Computed values

With HISS, we obtain for Gd3Sc3TeO12 in R3 a net magnetic moment μ of 1.1 μ_B/atom.
Calculations on Ti<sub>2</sub>PdAg in Fm-3m with PBEsol+SOC yield a net magnetic moment μ of 0.3 μ_B/atom.
With r²SCAN, we obtain for Fe<sub>5</sub>NiGa<sub>2</sub> in I4/mmm (-1% biaxial strain in the (100) plane) a net magnetic moment μ of 1.6 μ_B/atom.
Calculations on Pd<sub>2</sub>Ni in I4/mmm with PBEsol yield a net magnetic moment μ of 0.5 μ_B/atom.
With r2SCAN+rVV10, we obtain for SrCr<sub>2</sub>C<sub>2</sub> in I4/mmm (+1% biaxial strain in the (001) plane, other dimensions held) a net magnetic moment μ of 0.8 μ_B/atom.
Calculations on TaMn<sub>2</sub>S<sub>6</sub> in C2/m with PBEsol yield a net magnetic moment μ of 0.6 μ_B/atom.
Calculations on L12 Mn<sub>3</sub>Ge (+2% biaxial strain in the (001) plane) with r²SCAN yield a net magnetic moment μ of 2.4 μ_B/atom. Measurements on unstrained Mn3Ge (D0_22, I4/mmm) find a saturation moment per atom of 0.23 μB (298 K, composition Mn3.4Ge).
With HSE06, we obtain for Sr2FeO2F2 in I4/mmm (-3.6% uniaxial strain along [110], other dimensions held) a net magnetic moment μ of 0.6 μ_B/atom.